Computed values

| Formula | System | Functional | Remark | Highest occupied state of the slab's upper half relative to the vacuum level [eV] | Conduction band edge of the slab's upper half on the absolute (vacuum) scale [eV] |
|---|---|---|---|---|---|
| initially clean bixbyite In$_{2}$O$_{3}$(111) with 5.1 O atoms per nm² each replaced by 2 Cl | 1.78 nm² surface cell | HSE06//r2SCAN+rVV10 | a rebuilt layer, which a real surface needn't reach | -8.56 | -5.18 |